Relaxed structures from a DFT study of the ligand transfer F* + Sn(CH3)4 → CH3* + SnF(CH3)3, which hands CH3 to a top Zn atom (originally bonded to 4 F and 1 O) on fluorinated wurtzite ZnO(10-10), with 11.9 F per nm²

They can include metastable forms and reference structures, such as a clean host or a free molecule. Learned potentials proposed many of the starting structures, and made any amorphous part.

A slab (CF31H3O48Zn64), relaxed in r2SCAN+rVV10 with the first 72 atoms held:
147
Lattice="12.232 0 0 -5.4269 10.9622 0 0 0 30" pbc="T T F"
F 7.604 2.604 6
F 3.189 5.344 6
F -1.225 8.085 6
F 6.592 10.825 6
F 5.708 0.108 6.566
F 1.293 2.848 6.566
F 9.11 5.589 6.566
F 4.696 8.329 6.566
Zn 0.763 1.065 7.164
Zn 8.58 3.806 7.164
Zn 4.166 6.546 7.164
Zn -0.249 9.287 7.164
Zn 6.806 1.475 7.353
Zn 2.391 4.216 7.353
Zn -2.023 6.957 7.353
Zn 5.794 9.697 7.353
O 2.419 0.333 7.753
O 10.237 3.073 7.753
O 5.822 5.814 7.753
O 1.407 8.554 7.753
F 8.484 0.379 7.923
F 4.069 3.119 7.923
F -0.345 5.86 7.923
F 7.472 8.6 7.923
O 11.643 0.29 8.563
Zn 10.093 1.431 8.645
O 7.228 3.031 8.563
Zn 5.678 4.171 8.645
O 2.813 5.771 8.563
Zn 1.264 6.912 8.645
O -1.601 8.512 8.563
Zn -3.151 9.652 8.645
Zn 3.641 1.34 8.679
Zn -0.774 4.081 8.679
Zn 7.043 6.822 8.679
Zn 2.629 9.562 8.679
F 5.519 0.695 8.988
F 1.105 3.436 8.988
F 8.922 6.176 8.988
F 4.507 8.917 8.988
Zn 12.2 0.006 10.413
Zn 7.785 2.747 10.413
Zn 3.371 5.487 10.413
Zn -1.044 8.228 10.413
O 9.46 1.704 10.505
O 5.045 4.444 10.505
O 0.63 7.185 10.505
O -3.784 9.925 10.505
O 3.331 1.725 10.573
O -1.083 4.466 10.573
O 6.734 7.206 10.573
O 2.319 9.947 10.573
Zn 6.114 0.017 10.766
Zn 1.699 2.757 10.766
Zn -2.716 5.498 10.766
Zn 5.102 8.238 10.766
Zn 9.171 0.023 11.44
Zn 10.832 2.724 11.447
Zn 4.756 2.763 11.44
Zn 0.342 5.504 11.44
Zn 6.417 5.465 11.447
Zn -4.073 8.244 11.44
Zn 2.002 8.205 11.447
Zn -2.412 10.946 11.447
O 0.27 1.677 11.48
O 6.446 1.766 11.519
O 8.087 4.417 11.48
O 2.031 4.507 11.519
O -2.384 7.247 11.519
O 3.673 7.158 11.48
O -0.742 9.898 11.48
O 5.433 9.988 11.519
O 2.489 0.301 13.343
O 8.636 0.362 13.303
O 10.279 3.012 13.312
O 4.247 3.138 13.305
Zn 8.615 4.062 13.343
O -0.175 5.837 13.349
O 5.892 5.791 13.34
Zn 4.202 6.817 13.349
O 1.458 8.485 13.345
O 7.675 8.619 13.309
Zn -0.208 9.546 13.348
Zn 0.811 1.348 13.352
Zn 6.98 1.412 13.376
Zn 2.57 4.165 13.378
Zn -1.832 6.898 13.373
Zn 6.001 9.645 13.365
Zn 7.335 6.863 14.036
Zn 3.915 1.39 14.059
Zn -0.533 4.087 14.083
Zn 2.894 9.572 14.05
O 5.548 0.34 14.214
O 1.139 3.099 14.216
O 8.969 5.816 14.21
O 4.561 8.579 14.185
O 11.686 0.347 14.33
O 7.246 3.087 14.322
O 2.859 5.824 14.344
O -1.553 8.552 14.35
Zn 9.989 1.347 14.373
Zn 5.57 4.127 14.416
Zn -3.225 9.598 14.429
Zn 1.168 6.827 14.462
F 3.322 2.075 15.833
F 6.777 7.558 15.82
F -1.351 4.256 15.889
F 2.259 10.121 15.852
Zn 1.459 2.823 16.131
Zn 9.242 5.431 16.094
Zn 4.912 8.248 16.074
Zn 0.425 10.919 16.104
Zn 0.123 0.115 16.182
O 9.362 1.611 16.196
Zn 7.848 2.811 16.177
Zn 3.51 5.589 16.208
Zn -0.91 8.265 16.206
O 5.05 4.419 16.27
O 0.638 7.126 16.325
O -3.787 9.906 16.274
F -2.555 7.208 16.847
F 6.255 1.737 16.871
F 5.31 10.013 16.887
O 0.21 1.793 17.015
F 1.986 4.513 16.955
O 3.688 7.268 17.018
O 8.063 4.43 17.102
O -0.775 9.922 17.074
Zn 10.733 2.489 17.429
Zn 9.059 0.144 17.483
Zn 4.588 2.857 17.459
Zn 8.028 8.326 17.46
Zn 2.074 8.069 17.604
Zn 6.396 5.167 17.67
Zn -2.424 10.656 17.666
Zn 0.245 5.796 17.758
F 3.499 1.484 18.26
H -1.871 4.335 18.31
F 6.94 6.95 18.251
F 2.553 9.817 18.327
C -0.85 4.489 18.708
F 9.858 1.365 18.759
H -0.26 3.563 18.794
F 5.414 3.956 18.823
F -3.394 9.433 18.821
F 1.233 7.006 18.935
H -1.026 4.797 19.741
